First-principles data

Compound; Space group; Case; Theory; Remark; Result
NbBr2; I4/m; -; optB86b-vdW; -; calculated E_g 0.00 eV
Cs12Ag5BiCuV5Te24; P1; (012) surface; r2SCAN+rVV10; -; surface energy per unit area 0.23 J/m²
YZnF5; C2/c; -; DFT (r2SCAN); -; "G 35 GPa; Young's modulus E 94 GPa"
WOTe7Cl5; Pcca; -; hybrid DFT (HSE06); -; calculated E_g 1.36 eV
KGd2H2S2; I4/mmm; -; DFT (r2SCAN); -; formation energy per atom -1.45 eV/atom
ZnAl2SiO6; R3; -; r2SCAN+U; -; formation energy per atom -2.90 eV/atom
ThScAl; P4mm; -; DFT (r2SCAN); -; calculated E_g 0.00 eV
ZrTaIr2SnSb; P-4m2; (101) slab; DFT-PBEsol; may be polar; surface energy per unit area 1.92 J/m²